Mobile electrons in Ca₂GeS₃ (Immm, orthorhombic) was studied in HSE06+SOC, where its Seebeck coefficient at 600 K (doping 1e+18 per cm³) equals -596 μV/K, its Seebeck coefficient at 600 K (doping 1e+19 per cm³) equals -398 μV/K, its Seebeck coefficient at 600 K (doping 1e+20 per cm³) equals -207 μV/K and its Seebeck coefficient at 600 K (doping 1e+21 per cm³) equals -70 μV/K.
Ba2SrCaO4 (P2/m) was studied in r²SCAN, where its rms displacement at 298 K (Ca, a) equals 0.099 Å, its rms displacement at 298 K (Ca, b) equals 0.110 Å, its rms displacement at 298 K (Ca, c) equals 0.090 Å, its rms displacement at 298 K (O, a) equals 0.104 Å, its rms displacement at 298 K (O, b) equals 0.105 Å and its rms displacement at 298 K (O, c) equals 0.104 Å.
K₂WBr₆ (I4/m, tetragonal) was studied in r2SCAN+U+rVV10, where its mean on site force constant (K) equals 18 N/m, its mean on site force constant (W) equals 247 N/m and its mean on site force constant (Br) equals 73 N/m.
Within r²SCAN, MgSeO₃ (Pnma, orthorhombic) (remark: without LO-TO splitting) is found to have a highest zone-center phonon of 795 cm-1.